First-principles data

According to r2SCAN meta-GGA, Ge3N2O3 (Cmcm) (in the Ti3N2O3 lattice) (remark: without LO-TO splitting) has an ω_max(Γ) of 760 cm⁻¹.
At the HSE06 hybrid DFT level, YCaS2 (P4/mmm) shows an electronic DOS in a window of about ±0.2 eV centered on the Fermi energy of 0.249 states/eV per atom and an average electron speed at the Fermi level of 9.154 10⁵ m/s.